formula	space group	method	result
ScBa3As3	P21/c	r2SCAN+rVV10	avg. Bader charge (Ba) 1.32 e; avg. Bader charge (Sc) 1.58 e; avg. Bader charge (As) -1.85 e
MgYCa2	P4mm	r2SCAN	avg. Bader charge (Ca) 0.97 e; avg. Bader charge (Y) -0.30 e; avg. Bader charge (Mg) -1.65 e
CrSrF4	C2/c	r2SCAN+U	avg. Bader charge (Sr) 1.73 e; avg. Bader charge (Cr) 1.58 e; avg. Bader charge (F) -0.83 e
Rb2CdSnSe4	I-42m	r2SCAN+rVV10	avg. Bader charge (Rb) 0.80 e; avg. Bader charge (Cd) 0.79 e; avg. Bader charge (Sn) 1.27 e; avg. Bader charge (Se) -0.91 e